Task: estimate the r2SCAN+U, scaled to measurement result for MgZn3S4 (P-43m, no. 215).
Answer: r²SCAN+U emission energy Eem of Mn²⁺ 2.18 eV

Q: What does r2SCAN+U, scaled to measurement give for CaTeO3 (P21)?
A: The r²SCAN+U emission energy Eem of Mn²⁺ is 1.72 eV.

Task: estimate the r2SCAN+U, scaled to measurement result for MgCdBr4 (I-4).
Answer: r²SCAN+U emission energy Eem of Mn²⁺ 2.23 eV

Task: estimate the r2SCAN+U, scaled to measurement result for wurtsalt ZnZrN2.
Answer: r²SCAN+U emission energy Eem of Mn²⁺ 1.88 eV

Task: estimate the r2SCAN+U, scaled to measurement result for AgMgCl3 (R-3, no. 148).
Answer: r²SCAN+U emission energy Eem of Mn²⁺ 1.94 eV

Q: What does r2SCAN+U, scaled to measurement give for Mg2SeS (R-3m)?
A: The r²SCAN+U emission energy Eem of Mn²⁺ is 1.87 eV.

Q: What does r2SCAN+U, scaled to measurement give for SrCa3O4 (Pm-3m, no. 221)?
A: The r²SCAN+U emission energy Eem of Mn²⁺ is 2.04 eV.

Task: estimate the r2SCAN+U, scaled to measurement result for CaAgAsO4 (Cmcm, no. 63).
Answer: r²SCAN+U emission energy Eem of Mn²⁺ 2.19 eV

Q: What does r2SCAN+U, scaled to measurement give for AgMg2InS4 (Pmn21, no. 31)?
A: The r²SCAN+U emission energy Eem of Mn²⁺ is 2.17 eV.

Q: What does r2SCAN+U, scaled to measurement give for TlCaBr3 (Cmcm, no. 63)?
A: The r²SCAN+U emission energy Eem of Mn²⁺ is 2.13 eV.

Task: estimate the r2SCAN+U, scaled to measurement result for KMgBO3 (P213, no. 198).
Answer: r²SCAN+U emission energy Eem of Mn²⁺ 1.94 eV

Task: estimate the r2SCAN+U, scaled to measurement result for x-Ca2SiO4.
Answer: r²SCAN+U emission energy Eem of Mn²⁺ 2.03 eV

Q: What does r2SCAN+U, scaled to measurement give for Ba2MgB6O12 (R-3, no. 148)?
A: The r²SCAN+U emission energy Eem of Mn²⁺ is 1.99 eV.

Q: What does r2SCAN+U, scaled to measurement give for CaY2S4 (Pnma, no. 62)?
A: The r²SCAN+U emission energy Eem of Mn²⁺ is 2.15 eV.

Q: What does r2SCAN+U, scaled to measurement give for CaHf7O15 (P1, no. 1)?
A: The r²SCAN+U emission energy Eem of Mn²⁺ is 2.10 eV.

Q: What does r2SCAN+U, scaled to measurement give for ZnGaAlO4 (Imma, no. 74)?
A: The r²SCAN+U emission energy Eem of Mn²⁺ is 2.46 eV.

Q: What does r2SCAN+U, scaled to measurement give for Mg(ClO4)2 (P21/c)?
A: The r²SCAN+U emission energy Eem of Mn²⁺ is 1.91 eV.

Task: estimate the r2SCAN+U, scaled to measurement result for Mg2(BO3)F (Pnma, no. 62).
Answer: r²SCAN+U emission energy Eem of Mn²⁺ 1.79 eV

Q: What does r2SCAN+U, scaled to measurement give for Ca6SnO8 (Fm-3m)?
A: The r²SCAN+U emission energy Eem of Mn²⁺ is 2.05 eV.

Task: estimate the r2SCAN+U, scaled to measurement result for smithsonite (ZnCO3) (R-3c, no. 167).
Answer: r²SCAN+U emission energy Eem of Mn²⁺ 1.87 eV

Q: What does r2SCAN+U, scaled to measurement give for SrCa3Sn4O12 (Pm, no. 6)?
A: The r²SCAN+U emission energy Eem of Mn²⁺ is 2.00 eV.

Task: estimate the r2SCAN+U, scaled to measurement result for Rb4Zn3F10 (I4/mmm).
Answer: r²SCAN+U emission energy Eem of Mn²⁺ 2.12 eV

Task: estimate the r2SCAN+U, scaled to measurement result for CaZn2F6 (Pbcn) (ion: Mn2+, site: Zn).
Answer: r²SCAN+U emission energy Eem of Mn²⁺ 2.057 eV

Q: What does r2SCAN+U, scaled to measurement give for MgZnSnO4 (Imma, no. 74)?
A: The r²SCAN+U emission energy Eem of Mn²⁺ is 2.57 eV.